K3Ag3Sb2 in I-43m
functional: DFT-HSE06
theoretical band gap: 0.76 eV

Y2Rh3PtSi4 in P4/nmm
functional: DFT-r2SCAN
theoretical band gap: 0.00 eV

Mg2BN2H in Imm2, no. 44
functional: DFT-r2SCAN
theoretical band gap: 4.14 eV

Tl3GaF6 in C2/c
functional: DFT-PBE
theoretical band gap: 4.02 eV